cubic Cl3PbRb, compare: mixture
functional: BEEF-vdW against the same mixture relaxed again
ΔE vs. competing-phase mixture (BEEF-vdW): 41 meV per atom

BiNp2Pt2 (#127)
functional: r2SCAN
bulk modulus K: 99 GPa

TiMo4Ga2 (Pmmm)
functional: r2SCAN
mass density: 8.95 g cm⁻³
energy above the convex hull of competing phases: 29 meV per atom
cohesive energy: 4.95 eV per atom
DOS(EF): 0.55 per eV per atom

MnRh2Si (#225)
functional: r2SCAN+rVV10
mean atomic volume: 13 Å^3/atom

B8LaPa (#136)
functional: r2SCAN
calculated band gap: 0.0 eV

BiN3Ti3 (#129), NSP calculation
functional: r2SCAN
calculated band gap: 0.0 eV

Ag2Al2Te3S (C2)
functional: r2SCAN+rVV10
mass density: 5.14 g cm⁻³
energy above the convex hull of competing phases: 37 meV per atom
cohesive energy: 3.55 eV per atom

La2ZnNiS6 (Pc)
functional: r2SCAN+rVV10
mean atomic volume: 21 Å^3/atom